DFT results

At the PET-OMat-S (machine-learned potential) level, tungsten mononitride(10-10) in P6_3mc (10.1-Å-thick slab) shows a specific surface energy of 0.9 J m-2. At the HSE06 level, an ultrathin sheet of antimony(III) telluride in R-3m (2 monolayers) shows a calculated minimum vertical band gap of 0.618 eV. At the HSEsol level, ZnAl2SnO6 in P-3m1 shows a calculated maximum gap around the Fermi energy of 0.289 eV and a calculated E_LUMO − E_HOMO of 0.289 eV. At the PBEsol level, MnFe2Co in Cmmm shows a formation energy per atom of 0.1 eV per atom. According to SevenNet-l3i5 (machine-learned potential), the S_P defect (next to 3 Zn and 6 Zr) in ZrZnP in P31m (1 in every 9 substituted) has a substitution energy E_sub of 0.0 eV. According to PBE, an ultrathin sheet of Sn2NBr has a cell parameter a of 3.682 angstrom, a cell parameter along the b axis of 4.742 angstrom, an average nearest-neighbor distance of 2.386 angstrom, a geometric thickness (center to center of the outermost atoms) of 8.630 angstrom and a mean nearest-neighbour (NN) separation for tin of 2.229 angstrom. At the LDA level, an ultrathin sheet of ordered AlTe0.5Se0.5 in R3m (1 ML) shows a cleavage energy of 0.1 J m-2. According to PBE, the (100) surface of Si3C2Ge in I-4m2 (4.9 Å film) has a workfunction of 5.1 eV. At the MS2 level, chalcopyrite CuBSe2 in I-42d (remark: doubtful: it includes the strain energy of another functional's geometry) shows a formation energy per atom of -0.1 eV per atom. At the rev-vdW-DF2 level, the (001) surface of IrSn4 in Ccce (6.3 Å film) shows a workfunction of 4.3 eV. According to r2SCAN+D3(BJ)-ATM, ordered Ga0.125Al0.875(11-20) in R-3m (5.5-Å-thick slab) has a calculated electronic band gap of 0.0 eV. According to PBEsol, LiFe6Ge4(0001) in R-3m (19.1-Å-thick slab) has an average nearest-neighbor distance of 2.426 angstrom, a vertical distance between the film's topmost and bottommost nuclei of 17.87 angstrom and a min. internuclear distance of 2.408 angstrom.